Simulation summary

- the gas-phase ion-pair formation e⁻ + Si(NMe2)(OMe)2 → Si(NMe2)(OMe)⁺ + OCH3⁻ + e⁻: B2GP-PLYP-D3(BJ)//ωB97X-D3(BJ) (remark: not checked against measurements) thermochemical threshold energy at 0 K 9.21 eV
- gas-phase dissociative electron attachment e⁻ + Si(GeH3)(OMe)3 → Si(GeH3)(OMe)2⁻ + OCH3: r²SCAN-D4//ωB97X-D3(BJ) (remark: not checked against measurements) thermochemical threshold energy at 0 K 3.20 eV